First-principles data

| compound | symmetry | case | functional | remark | result |
|---|---|---|---|---|---|
| Ta (elemental tantalum) | Im-3m | migration of the Rh interstitial | PBEsol on r²SCAN geometries | not checked against measurements | solution energy at the highest saddle point, relative to bulk Rh 3.15 eV |
| MoSi2 (moly disilicide) | I4/mmm | migration of the Pd interstitial | RPBE on r²SCAN geometries | not checked against measurements; may not be converged with the cell's size | solution energy at the highest saddle point, relative to bulk Pd 6.72 eV |
| ZrB2 | P6/mmm | Pd migration by the interstitial mechanism | PBEsol on r²SCAN geometries | not checked against measurements; may not be converged with the cell's size | solution energy at the highest saddle point, relative to bulk Pd 10.91 eV |
| HfB2 (hafnium diboride) | P6/mmm | migration of the Mg interstitial | PBEsol on r²SCAN geometries | not checked against measurements; may not be converged with the cell's size | solution energy at the highest saddle point, relative to bulk Mg 13.67 eV |